DFT results

r²SCAN run on amorphous InGaZnO4 of low density (5.24 g/cm³), O atom (bonded to 1 In, 1 Ga and 1 Zn; to 2 In, 1 Ga and 1 Zn without the defect; 2.65 Å from the defect) at interstitial H (charge +1; as a hydroxyl; nearest metals Zn at 2.5 Å, Zn at 2.6 Å, Zn at 2.6 Å, In at 2.7 Å and In at 3.2 Å) (remark: not checked against measurements; a learned potential made the glass; includes a lasting rearrangement of the glass; without the cell's charged background, about 0.2 eV higher per unit of positive charge; with the core hole its sign may differ) finished: initial-state O 1s core-level shift (CLS) from the mean O binding energy in the defect-free film = -0.43 eV, O 1s binding energy shift in the initial-state approximation, relative to the same atom without the defect = 0.07 eV